Simulation summary

Calculations on AgIn5S8 (silver indium sulfide) (P-42m, no. 111) with r²SCAN+rVV10 yield a mean Bader charge (Ag) of 0.39 e, a mean Bader charge (In) of 1.32 e and a mean Bader charge (S) of -0.87 e.